crystal; symmetry; case; theory; remark; result
TlTe; I4/mcm; r2SCAN structure; r2SCAN + Boltzmann transport with a constant relaxation time; "this method missed its lab check on Hall coefficients for a constant mean free path; without dispersion, so weakly bound layers or chains may lie too far apart; a component's sign depends on the scattering that is assumed; so anisotropic that a polycrystal's value can lie far from the mean"; "ordinary Hall effect (OHE) coefficient in a weak a-axis magnetic field at 295 K (negative for electrons) -4.65 ×10⁻¹⁰ m³/C; ordinary weak-field Hall coefficient at 295 K with the field along the c axis (negative for electron-like carriers) 34.1 ×10⁻¹⁰ m³/C; ordinary ⟨R_H⟩ (295 K, B → 0, orientation average) 8.27 ×10⁻¹⁰ m³/C"
NbN; P-6m2; vacancy-mediated Co diffusion, on N's site, paired with a vacancy of N; PBEsol on r2SCAN geometries; "not checked against measurements; a lower path may be missing; activation energies built on it missed their lab check"; "activation energy for migration within the (001) plane 2.87 eV; highest saddle-point energy for solute jumps, relative to the most stable solute–vacancy pair 0.42 eV"
entrance-channel complex for MoO2Br2(g) + SiH3OH(g) → MoO(OSiH3)(OH)Br2(g); -; "singlet; second reactant: a molecular model of a lone silanol, in its smallest model; surface modeled: silica"; PW6B95-D3(BJ)//ωB97X-D3(BJ); not checked against measurements; H − H(separated reactants) at 298 K -31.0 kJ/mol
the gas-phase dissociative electron attachment e⁻ + SiH(OH)2 → Si(OH)2 + H⁻; -; -; r2SCAN-D4//ωB97X-D3(BJ); not checked against measurements; 0 K thermochemical threshold energy 1.27 eV
reaction Rh(PF3)* → Rh* + PF3* on Si-terminated MnP-type RhSi(011) (axes b < a < c); -; -; RPBE//rev-vdW-DF2; this method puts whole depositions too far uphill; reaction energy for separately adsorbed reactants and products 0.75 eV
reaction Cu(dmap)* → Cu(CH3N(CH3)CH2C(CH3)O)* + H* on Cu(111); -; dmap: 1-dimethylamino-2-propoxide; optB88-vdW//rev-vdW-DF2; "the same calculation in rev-vdW-DF2 missed its lab check; the barrier may be too low, as DFT didn't follow the whole path"; barrier height from the adsorbed reactant to the transition state 1.29 eV
the gas-phase ion-pair formation e⁻ + HfCp(NH2)3 → Hf(NH2)3⁺ + Cp⁻ + e⁻; -; -; ωB97M-V//ωB97X-D3(BJ); not checked against measurements; 0 K thermochemical threshold energy 8.38 eV
isolated Ru atom dissolved interstitially in an amorphous Si-rich SiN:H dielectric (H atomic fraction 13%); -; charge 0, mean over cells; r2SCAN+rVV10 on r2SCAN geometries; "not checked against measurements; the glass is a bond-switching model"; overall barrier to travel 10 Å from the most stable position 4.22 eV
Ti(CH3C(CH2)CH3)Cl3 adsorbed on Al-terminated Al3Ti(110); -; -; rev-vdW-DF2; -; "smallest bond length between Ti of the adsorbate and Al of the surface 2.74 angstrom; minimum Ti(ads)-Ti(surf) bond distance 2.74 angstrom; smallest bond length between C of the adsorbate and Al of the surface 2.09 angstrom; smallest bond length between Cl of the adsorbate and Al of the surface 2.33 angstrom; length of the Ti–C bond in the adsorbed state 2.42 angstrom; longest intra-adsorbate C-C bond length 1.55 angstrom"
hcp Ru(11-20) with 7.5 F atoms per nm², deposited at random and annealed; -; mean of 2 samples, 80 Å² surface cell; r2SCAN + Boltzmann transport; this method missed its lab check; "surface diffuseness 1 − p (0 = fully specular) 0.773; ⟨Δρ·d⟩ per surface, average over current directions, thick film 5.95 μΩ cm nm; surface-scattering contribution to the resistivity–thickness product per surface, thick-film limit, current along [0001] 3.25 μΩ cm nm; surface-scattering contribution to the resistivity–thickness product per surface, thick-film limit, current along [1-100] 8.65 μΩ cm nm"
surface reaction CH3O_ads → CH3_ads + O_ads on Ti5Si3(0001), Si/Ti termination; -; -; rev-vdW-DF2; "this method missed its lab check; the program warned about an electronic state"; barrier height from the adsorbed reactant to the transition state 0.89 eV
gaseous MnI(CO)4; -; name: tetracarbonyliodomanganese; ωB97X-D3(BJ); -; "Hirshfeld charge q(Mn) 0.00 e; Hirshfeld charge q(I) -0.15 e; least positive Hirshfeld partial charge among the CO ligands 0.02 e; highest q_Hirshfeld among the carbonyl ligands 0.06 e"
two-atom system of uncharged V and Fe in free space; -; lowest electronic state found, positive if the Fe end is positive; scalar-relativistic r2SCAN; -; "electric dipole moment μ(r = 1.1 Å) -0.94 D; electric dipole moment μ(r = 1.2 Å) -1.21 D; electric dipole moment μ(r = 1.3 Å) -1.32 D; electric dipole moment μ(r = 1.4 Å) -1.21 D; electric dipole moment μ(r = 1.5 Å) -1.23 D; electric dipole moment μ(r = 1.6 Å) -1.37 D"
interstitial H in amorphous Ga-Zn oxide (Ga:Zn = 2:1); -; mean over sites; r2SCAN; "a learned potential made the glass; not checked against measurements"; "minimum one-hop energy barrier, proton to another O atom, q = +1 0.71 eV; lowest single-hop barrier from metal-bound H to hydroxyl, charge state -1 1.53 eV"
amorphous In-Ga-Zn oxide (In:Ga:Zn = 4:1:1); -; O atom (bonded to 2 In and 2 Zn at 1.92 to 2.40 Å), defect-free, quenched sample 2; HSE06 on r2SCAN geometries; "such values missed their lab check; a learned potential made the glass"; C_Q (e²qQ/h) of ¹⁷O 3.43 MHz
reaction Ni(acac)2(g) + 2 SiH4(g) → NiSi2(s) + 3 C2H2(g) + 4 CO(g) + 8 H2(g); -; acac: acetylacetonate; CCSD(T) with measured sublimation enthalpies and rev-vdW-DF2's formation energy of the solid; -; ΔH_r at 298 K 8.61 eV
HCOOH* dissociation to COOH* + H* on CO/Rh(111) with 6.0 CO species/nm²; -; 1.01 nm² cell; r2SCAN+rVV10//rev-vdW-DF2; "the same calculation in rev-vdW-DF2 missed its lab check on clean surfaces' barriers; the slab's lower magnetic state isn't used; the clean surface's value is doubtful"; transition-state destabilisation relative to the clean surface, both energies referenced to the gas (positive = less stable) -0.21 eV
diamond cubic Si; Fd-3m; Sn-vacancy complex (Sn_Si–V_Si), net spin 1 μB at charge -1 and 0 μB at charge -2; DD-r2SCAN + one-dimensional multiphonon theory with HSE06 coupling; "it has rearranged away from the named sites; other routes probably dominate; such values missed their lab check badly, and real capture can be far faster"; σ_n(T = 300 K) for direct multiphonon capture of an electron at a defect of charge -1 4e-18 cm²
hydroxylated hexagonal La2O3(0001), with 10.0 OH per nm²; -; inhibitor layer of aniline (bound by aniline + OH* → C6H6N* + H2O), 1.20 nm² cell; rev-vdW-DF2//r2SCAN+rVV10; "r2SCAN+rVV10 missed its lab check on layers' densities and losses; sensitive to the site; the full layer is unfavourable at 200 °C and 100 Pa; the slab has a lower form"; "ΔE per molecule added, θ = 2.5 → 3.3 nm⁻² 0.74 eV; ΔE per molecule added, θ = 3.3 → 4.2 nm⁻² 1.16 eV"
ionization of neutral Zn(C6H4O2)(H2O)4 in water yielding the Zn(C6H4O2)(OH)(H2O)⁻ anion, H⁺ and 2 H2O; -; ligand, in any protonation state: catecholate; LC-ωPBE-D3(BJ)/SMD//B3LYP-D4 with no outer waters and a literature proton hydration energy; "the same calculation in ωB97M-V/SMD missed its lab check; the method's mean absolute error on like measurements is 4.1 log units"; dissociation constant (pKa, 25 °C) 6.7
dissociative attachment process e + WSF2 → F + WSF⁻ in the gas phase; -; -; B2GP-PLYP-D3(BJ)//ωB97X-D3(BJ); "not checked against measurements; a ground state's spin is unsure"; 0 K thermochemical threshold energy 4.17 eV
cleavage of the Si–N bond by aqueous OH⁻ in the Si(NH2)3-N(CH3)SiH3 cluster model of SiCN; -; 3 further explicit waters, etchant at 1 mol/L, associative path; PBE0-D3(BJ)/SMD//B3LYP-D4; this method missed its lab check; "ΔG of the reactant complex vs. separated reactants (25 °C) 26.7 kJ/mol; activation free energy from the separated reactants to the first transition state (Si–O bond formation) at 25 °C 67.7 kJ/mol; Gibbs free energy of the first intermediate (adduct) relative to the separated reactants at 25 °C 44.9 kJ/mol; TS2 free energy referenced to the free reactants (H-transfer step, T = 25 °C) 46.6 kJ/mol; G_rel of intermediate 2 (adduct, 25 °C, reference: reactants at infinite separation) 13.5 kJ/mol; G(INT3, adduct) − G(separated reactants) at 25 °C 62.9 kJ/mol"
anatase-phase TiO2 doped with 1 Ti-site and 1 interstitial Mg per 8-formula-unit cell; -; lowest arrangement found, stress-free, space group P1; r2SCAN+rVV10; not checked against measurements; "mean distance between titanium and its coordinating neighbours 1.945 angstrom; effective coordination number (ECN) of titanium 5.7; mean distance between magnesium and its coordinating neighbours 2.007 angstrom; effective coordination number (ECN) of magnesium 5.4"
AlB2-type LuB2; -; r2SCAN structure; LAK; -; "G/A (ballistic) across (0001) 0.608 ×10¹⁵ S/m²; G/A (ballistic) across (10-10) 0.681 ×10¹⁵ S/m²; G/A (ballistic) across (11-20) 0.678 ×10¹⁵ S/m²; G/A (ballistic) across (10-11) 0.668 ×10¹⁵ S/m²"
Au; Fm-3m; W on Au's site next to a vacancy of Au, in the lowest form on its migration path; r2SCAN; the same calculation in PBEsol missed its lab check; "lowest principal value of the force dipole tensor (positive when it dilates the crystal) -8.8 eV; middle principal value of the elastic dipole tensor P_ij (positive = expands the crystal) -8.1 eV; largest principal value of the elastic dipole tensor (positive for lattice expansion) -8.1 eV"
Pca2₁ ZrO2 with 6.25% Si on the cation sites; -; clamped to the polar phase's (001) plane at +3% biaxial strain, in its own lowest orientation, one quasi-random Zr30Si2O64 cell; r2SCAN+rVV10; "not checked against measurements; the best-oriented polar phase is strongly distorted"; relative energy ΔE (vs. monoclinic film) 55.8 meV per formula unit
gas-phase reaction Al(CH3)3 + Si(NH2)(OSiH3)3 → Al(CH3)2(NH2) + Si(CH3)(OSiH3)3; -; "second reactant: a molecular model of an amino group on oxide; surface modeled: silicon oxynitride"; CCSD(T)//ωB97X-D3(BJ); not checked against measurements; ΔH_rxn at 298 K -40.8 kJ/mol
In at the Cu(111)/TiN(111) coincidence interface with Ti-terminated TiN; -; one solute atom per 0.66 nm², matched at 4:3 surface cells, rotated by 30°, TiN strained by -2.4% and -2.4%; PBEsol; "the same calculation in r2SCAN missed its lab check; an idealized interface, with no sites tried inside the TiN; the conductor would break within itself first"; Δ(2γ_int) per solute atom in the Rice-Wang model, solute on the Cu fracture surface (negative = embrittling) -1.02 eV
amorphous-phase InGaZnO4; -; "O atom (neighbours Ga at 1.87 Å (which has 4 O), Zn at 2.07 Å (2 O), In at 2.16 Å (5 O), Zn at 2.17 Å (4 O); 3.56 Å from the defect) at an O vacancy holding one H (charge -1; as H on metal; the missing O was bonded to 1 Ga and 2 Zn; nearest metals Zn at 1.9 Å, Ga at 2.0 Å, Zn at 2.1 Å, Ga at 2.6 Å and Zn at 2.9 Å)"; r2SCAN ΔSCF; "not checked against measurements; a learned potential made the glass; metals trap two of the electrons, and in HSE06 such forms are almost never as stable as charge +1; includes a lasting rearrangement of the glass; without the cell's charged background, about 0.2 eV higher per unit of positive charge"; oxygen 1s core-level binding energy minus its mean value in the film without defects 0.42 eV
N on S's site in free-standing monolayer 1T-ZrS2; -; -; r2SCAN+rVV10; "depends on the cell's size; not checked against measurements"; neutral formation energy with elemental references N2 gas and α-sulfur 1.77 eV
RuSi; Pm-3m; O interstitial (O_i), another low site, O next to 2 Si and 2 Ru, 1.60 Å from the nearest ideal Si site; r2SCAN; -; "Bader charge on O -1.54 e; Bader atomic volume of oxygen 8.5 Å³"
α-Al2O3; R-3c; Ru substituting for Al (Ru_Al), net spin 1 μB at charge 0 and 0 μB at charge -1; DD-r2SCAN; such values missed their lab check; "FWHM at 0 K of the luminescence from electron capture by a centre of charge 0 0.73 eV; photoluminescence linewidth at 0 K for recombination of a valence-band hole with the defect in charge state -1 0.75 eV"